First-principles data

## Ti4MnCo3 (P4/mmm)
r2SCAN results
interband ε2 (0.5 eV): 40
interband ε2 (0.75 eV): 21
interband ε2 (1 eV): 14
interband ε2 (1.25 eV): 17
interband ε2 (1.5 eV): 22
interband ε2 (2 eV): 25

## Ga1 Ge2 Pt1 Sr1 (I-4m2, #119)
r2SCAN results
interband ε2 (0.5 eV): 56
interband ε2 (0.75 eV): 42
interband ε2 (1 eV): 25
interband ε2 (1.25 eV): 20
interband ε2 (1.5 eV): 25
interband ε2 (2 eV): 21

## ScAg2 (I4/mmm)
r2SCAN results
interband ε2 (3 eV): 8.6
interband ε2 (5 eV): 7.2

## Ca1 In2 Mg1 (P4/mmm, #123)
r2SCAN results
interband ε2 (3 eV): 13
interband ε2 (5 eV): 3.2

## La3 Ni4 Sb4 (Immm, #71)
r2SCAN results
interband ε2 (0.5 eV): 50
interband ε2 (0.75 eV): 30
interband ε2 (1 eV): 21
interband ε2 (1.25 eV): 23
interband ε2 (1.5 eV): 18
interband ε2 (2 eV): 12

## Ga6Sn (P4/nbm)
r2SCAN results
interband ε2 (3 eV): 8.5
interband ε2 (5 eV): 1.9

## Al3 La2 Pd1 Zn4 (P-4m2, #115)
r2SCAN results
interband ε2 (0.5 eV): 84
interband ε2 (0.75 eV): 45
interband ε2 (1 eV): 31
interband ε2 (1.25 eV): 30
interband ε2 (1.5 eV): 29
interband ε2 (2 eV): 20

## Cu6Zn2Ge (P-1)
r2SCAN results
interband ε2 (0.5 eV): 114
interband ε2 (0.75 eV): 77
interband ε2 (1 eV): 36
interband ε2 (1.25 eV): 24
interband ε2 (1.5 eV): 17
interband ε2 (2 eV): 12

## Ag4 In6 Sr1 (P-6m2, #187)
r2SCAN results
interband ε2 (3 eV): 8.2
interband ε2 (5 eV): 2.2

## Ca12 Pt1 Zn6 (Im-3, #204)
r2SCAN results
interband ε2 (0.5 eV): 100
interband ε2 (0.75 eV): 50
interband ε2 (1 eV): 28
interband ε2 (1.25 eV): 18
interband ε2 (1.5 eV): 16
interband ε2 (2 eV): 7.7

## Al5 Mo1 (R-3c, #167)
r2SCAN results
interband ε2 (0.5 eV): 5.6
interband ε2 (0.75 eV): 6.8
interband ε2 (1 eV): 25
interband ε2 (1.25 eV): 23
interband ε2 (1.5 eV): 30
interband ε2 (2 eV): 27

## Pd9SnSb2 (P4/mmm)
r2SCAN results
interband ε2 (0.5 eV): 51
interband ε2 (0.75 eV): 16
interband ε2 (1 eV): 21
interband ε2 (1.25 eV): 34
interband ε2 (1.5 eV): 43
interband ε2 (2 eV): 33